Compound, Symmetry, Functional, Result
Y3Zr, P-6m2, r²SCAN, plasma frequency ωp 2.52 eV; rms Fermi velocity ⟨v_F²⟩^(1/2) 3.10 ×10⁵ m/s; ρλ 25.8 ×10⁻¹⁶ Ω m²; minimum plasma frequency 1.20 eV; largest principal plasma frequency 2.97 eV; ρ0λ along the best axis 18.7 ×10⁻¹⁶ Ω m²
trigonal CoLiK2Cl6, "P-3m1, trigonal", r²SCAN+U+rVV10, principal component of the electric field gradient at the potassium site 0.92 ×10²¹ V/m²; K quadrupolar asymmetry parameter ηQ 0.00; absolute value of eQV_zz/h at the potassium nucleus 1.34 MHz; highest nuclear quadrupole resonance frequency of potassium 0.669 MHz; principal component of the electric field gradient at the lithium site 0.031 ×10²¹ V/m²; Li quadrupolar asymmetry parameter ηQ 0.00
triclinic K2AsHF6, "P1, triclinic", r²SCAN, principal component of the electric field gradient at the arsenic site -21.3 ×10²¹ V/m²; As quadrupolar asymmetry parameter ηQ 0.21; absolute value of eQV_zz/h at the arsenic nucleus 160 MHz; highest nuclear quadrupole resonance frequency of arsenic 80.8 MHz; principal component of the electric field gradient at the hydrogen site 1.13 ×10²¹ V/m²; H quadrupolar asymmetry parameter ηQ 0.04
tetragonal Sn3Ca5O, "I4/mcm, tetragonal", r²SCAN, Fermi-level density of states 0.44 per eV per atom
orthorhombic AlSCl, "Pca21, orthorhombic", r²SCAN+rVV10, electron effective mass 1.10 m0
MnPd2F8, C2/c, r²SCAN+U, principal component of the electric field gradient at the manganese site -5.47 ×10²¹ V/m²; Mn quadrupolar asymmetry parameter ηQ 0.43; absolute value of eQV_zz/h at the manganese nucleus 43.6 MHz; highest nuclear quadrupole resonance frequency of manganese 12.6 MHz
triclinic C9H10NO12Tb, "P-1, triclinic", r²SCAN+rVV10 shifted to the HSE06 gap, "refractive index at 589 nm in a direction 43° from the b axis 1.58; refractive index for 589 nm light polarised at an angle of 35° to the a-axis 1.76; n (λ = 589 nm, E at 37° to c) 1.80"
KAgTiBr6, P-31c, r²SCAN+rVV10 shifted to the HSE06 gap, calculated absorption onset energy minus bandgap 0.02 eV; direct absorption onset at α = 10 μm⁻¹ 2.19 eV; absorption coefficient at 589 nm from direct transitions 1.6 per μm; ideal solar cell efficiency for a 0.5 μm thick absorber with direct absorption only 16.1 %